{"compound": "monoclinic O2Zr", "system": "scandium–chlorine defect pair (Sc_Zr–Cl_O), charge +1, spin 1/2, on the O site with 3 Zr at a mean 2.09 Å, about C1 symmetry, nucleus: Zr with 7 O at 2.04 to 2.27 Å, 2.18 Å from the atom with the most spin", "method": "DD-PBE0 on HSE06 geometries", "remark": "this charge is never the stable one; the isotropic part is numerically unsure by about 3 MHz; the isotropic part lacks core polarization", "⁹¹Zr Fermi contact term A_iso [MHz]": 8.12}